Computed values

PbSi3C2Ge2 [#156] was studied in LDA (remark: doubtful: it includes the strain energy of another functional's geometry), where its ΔHf equals 0.2 eV atom⁻¹.
V4Cu2O11 [#12] was studied in PBE+U, where its highest spin magnetic moment among all atomic sites equals 0.000 μ_B.